Simulation summary

Compound	Symmetry	Case	Functional	Remark	Result
ordered Hf$_{0.5}$Zr$_{0.5}$O$_2$	Cmmm	point defect As$_\text{i}$	DD-RSH-CAM	a lower state may be missing; the guest may have taken a host atom's site; an unsure finite-size correction; this method missed its lab check	E(5+/3+) - E$_{VBM}$ 3.04 eV; E$_{CBM}$ - E(5+/3+) 3.41 eV
NiAl	Pm-3m	free-standing 2.23 nm thick (110) film, 11 atomic layers	PBEsol on rescaled r2SCAN geometries	-	N(E$_F$) 0.439 states/(eV atom)
HCl on a-Si$_3$N$_4$ with 4.3 NH$_2$ and 4.3 NH per nm²	-	coverage 0.86 × 10¹⁴ cm⁻², molecular state	RPA@PBEsol//r2SCAN+rVV10	not checked against measurements; one small patch, and a learned potential made the glass; the surface is metastable, as it has a lower form; at best metastable, as a reacted form is lower in r2SCAN+rVV10	E$_{slab}$+ads − E$_{slab}$ − E$_{ads}$,free -0.17 eV
cubic Sc$_2$O$_3$	-	point defect Cr$_\text{i}$	DD-RSH-CAM	a lower state may be missing; less sure for a partly filled d or f shell; the host's gap may be too wide; this method missed its lab check	E(3+/2+) - E$_{VBM}$ 4.15 eV; E$_{CBM}$ - E(3+/2+) 3.12 eV; E(2+/+) - E$_{VBM}$ 5.48 eV; E$_{CBM}$ - E(2+/+) 1.80 eV; E(+/0) - E$_{VBM}$ 6.53 eV; E$_{CBM}$ - E(+/0) 0.75 eV
Ce-doped t-Hf$_{0.5}$Zr$_{0.5}$O$_2$ (P42/nmc, 6.25% Ce on cation sites)	-	polar-phase (111) in-plane lattice, ε$_∥$ = +1%, this phase in its lowest-energy epitaxial orientation, single quasirandom Hf$_{15}$Zr$_{15}$Ce$_2$O$_{64}$ supercell	r2SCAN+rVV10	-	ECN of Ce 7.5; mean bond length around Ce 2.295 Å; ECN of Hf 6.4; mean bond length around Hf 2.138 Å; ECN of Zr 6.5; mean bond length around Zr 2.155 Å
bare (0001)-oriented cobalt surface	-	surface Co atom (bonded to 9 Co, and to O of the adsorbate; 0.1 Å above the adsorbate-free surface's top heavy atom; one of 3 alike) beside reacted N2O (split into N2 (on Co) and O (on Co)), adsorption density 1.19 nm⁻²	RPBE ΔSCF on r2SCAN+rVV10 geometries	its calibration, in a metal, may not carry over; other products may be lower; about the mean of a spin-split line	BE(Co 2p3/2) relative to the Fermi edge with single-line experimental calibration 778.30 eV
vacant O site near the boundary between non-crystalline Al$_2$O$_3$ and non-crystalline In$_3$GaZn$_2$O$_8$	-	layer: amorphous In$_3$GaZn$_2$O$_8$, distance from interface 1: 1.1 Å, bonded atoms: 1 Ga + 1 In + 1 Zn	DFT-HSE06	one site in one model; includes a wider rearrangement of the stack; not converged with the cell's size; a lower structure may be missing; this method missed its lab check	effective U for charge state +1 -0.31 eV
gas-phase dissociative ionization e⁻ + SiMe3(dmp) → SiMe2(dmp)⁺ + CH3 + 2 e⁻	-	dmp: 3-dimethylaminopropyl	B2GP-PLYP-D3(BJ)//ωB97X-D3(BJ)	not checked against measurements	minimum energy thermochemically required for the reaction at 0 K 7.38 eV
the aqueous equilibrium [ReO3(OH)(H2O)] + H4SiO4 ⇌ [ReO3(H3SiO4)(H2O)2]	-	ligand, in any protonation state: silicate	ωB97M-V/SMD//B3LYP-D4 with 12 explicit outer waters	not checked against measurements, and ωB97M-V/SMD's mean absolute error on binding constants is 1.8 log units; a species may have a lower form	decimal logarithm of the equilibrium constant K at 25 °C -0.8; standard free energy of reaction (ΔG°_r, 25 °C) 4.8 kJ/mol
clean Si(001)-2×1	-	band of the Si-H stretch of SiH bonded to three Si (one mode per cell) at the reacting site after the step H2O(g) → OH* + H* (at the two atoms of one dimer (bare Si and bare Si)), 2.4 nm² cell	DFT-PBEsol	the product may have lower forms	d$_{avg}$ of the bonds involved in the stretching mode 1.506 Å
aqueous cleavage of the Si-O bond of Si(OH)2-O in the ring Si(OH)2O(Si(OH)2O)3 (a cluster model of SiO2) by water	-	3 additional explicit water molecules, pure water, associative mechanism	ωB97M-V/C-PCM//B3LYP-D4	this method missed its lab check	largest free energy barrier at 25 °C measured from the reactants or any preceding minimum 90.2 kJ/mol; common logarithm of the transition-state theory (TST) rate per bond per second in pure water at 25 °C -3.0
Si$_2$N$_2$O	Cmc2$_1$	point defect C$_\text{N}$, global-minimum configuration found for each charge state	DFT-HSE06	not checked against measurements	relaxation volume of the defect with charge -1, electron chemical potential at the VBM 7.1 Å^3; defect relaxation volume in charge state -1 at E$_F$ = E$_{CBM}$ -2.2 Å^3; dΔE_f/dε for (001) in-plane biaxial strain (positive in tension), q = -1, ε$_F$ = 0 at the VBM -92 meV/%; first derivative of the defect formation energy with respect to tensile strain, [100] uniaxial stress, q = -1, Fermi level pinned at the top of the valence band -33 meV/%
He + V system (two neutral atoms in free space)	-	lowest electronic state identified	scalar-relativistic r2SCAN	-	splitting between the two lowest-energy electron configurations found (R = 1.5 Å) 0.57 eV; splitting between the two lowest-energy electron configurations found (R = 1.6 Å) 0.47 eV; splitting between the two lowest-energy electron configurations found (R = 1.8 Å) 0.32 eV; splitting between the two lowest-energy electron configurations found (R = 2 Å) 0.22 eV; splitting between the two lowest-energy electron configurations found (R = 2.2 Å) 0.15 eV; splitting between the two lowest-energy electron configurations found (R = 2.4 Å) 0.10 eV
B-doped anatase TiO$_2$ with 2 B substituting for Ti and 1 oxygen vacancy per 16 formula units	-	stress-free, lowest-energy arrangement identified	DFT (LDA)	the same calculation in r2SCAN+rVV10 missed its lab check; these methods wrongly put other TiO2 phases below rutile	energy with the rutile phase taken as zero 18.0 meV per formula unit
bare W(110)	-	reaction HfCl4 → HfCl3* + Cl* at a full inhibitor layer of isopropanol (bound by iPrOH → C3H7O* + ½ H2; 4.0 per nm²), less one molecule per cell,, 1.48 nm² cell	r2SCAN+rVV10	not checked against measurements	reaction energy from the separated reactants to the adsorbed products -2.61 eV
the first transition state in the aqueous cleavage of the Si-O bond of Si(OSiH3)2(CH3)-OSiH3 (a cluster model of a low-k organosilicate) by acid hydrolysis with H3O⁺	-	3 further explicit waters, etchant at 1 mol/L, associative path; at this point: Si-O forms and H transfer	B3LYP-D4/C-PCM	-	Si–O_LG distance (LG: leaving group) 1.827 Å; imaginary-mode frequency ν$_i$ (magnitude) 489 cm^-1; length of the forming Si–O bond 2.059 Å; angle between the incoming and leaving groups at the reaction center 173 °